Computed values

| Formula | Space group | Case | Functional | m_e* [mₑ] |
|---|---|---|---|---|
| Sn4Ge4SSe5Te2 | Pm | - | GLLB-SC | 0.29 |
| PbSbAsO6 | P-31c | - | r2SCAN | 0.39 |
| SnGeO4 | I-4m2 | - | r2SCAN | 0.25 |
| lead(II) oxalate | P-1 | atomically thin sheet, number of layers: 1 | LDA | 1.96 |